At the r²SCAN level, MgPb4S5 (space group Immm) shows an electron effective mass of 0.24 m_e.
At the SOGGA level, CdHg4Se3Te2 (space group Imm2) shows a frequency of the lowest Γ-point optical mode (negative values denote imaginary frequencies) of 15.81 1/cm.